Calculated properties

formula, space group, system, theory, remark, ²⁹Si principal hyperfine coupling constant (smallest in magnitude) [MHz], ²⁹Si A-tensor principal component of second-largest magnitude [MHz], silicon-29 hyperfine interaction along the principal axis of strongest coupling [MHz]
diamond cubic Si, Fd-3m, "Ga on Si's site next to Pt on Si's site, charge 0, spin 1/2, about Cs symmetry, nucleus: Si with 3 Si at 2.34 to 2.36 Å and 1 Ga at 2.39 Å, 4.01 Å from the atom with the most spin", HSE, the isotropic part lacks core polarization, -22.9, -23.2, -40.1
4H-SiC, -, "carbon-on-silicon antisite defect neighboring vanadium substituting for silicon, 4H polytype, charge 0, spin 1/2, on the quasi-cubic site of Si and the quasi-cubic site of Si, about C1 symmetry, nucleus: Si with 4 C at 1.86 to 1.89 Å, 3.13 Å from the atom with the most spin", HSE, "rough, as it's sensitive to the k-mesh; the isotropic part lacks core polarization", -18.9, -19.5, -22.3